1. Mo3Ir (space group Pm-3n): MACE-MPA-0 (machine-learned potential) lowest optical phonon at the zone centre (negative if imaginary) -26.76 cm⁻¹
2. LuGaSe2 (space group R-3m): r²SCAN lowest optical phonon at the zone centre (negative if imaginary) 23.52 cm⁻¹
3. Mg4ZnSe5 (space group R3m): SevenNet-l3i5 (machine-learned potential) lowest optical phonon at the zone centre (negative if imaginary) 34.43 cm⁻¹
4. CaMg2Cd2 (space group I4/mmm), on the lattice of CaMg2Zn2: HSE06 lowest optical phonon at the zone centre (negative if imaginary) 77.43 cm⁻¹